Simulation summary

Task: estimate the B3LYP-D4/C-PCM with no outer waters result for the aqueous [Al(C₂H₄NO₂)(H₂O)₄]²⁺ ion (octahedral, singlet, ligand bound by 1 amine N and 1 carboxyl O; ligand, in any protonation state: glycinate).
Answer: largest harmonic wavenumber 3803 cm^-1

Q: What does B3LYP-D4/C-PCM with no outer waters give for aqueous [Ta(C9H6NO)(OH)4] (distorted octahedral, singlet, ligand bound by 1 phenolic O and 1 ring N; ligand, in any protonation state: 8-hydroxyquinolinate)?
A: The largest harmonic wavenumber is 3835 cm^-1.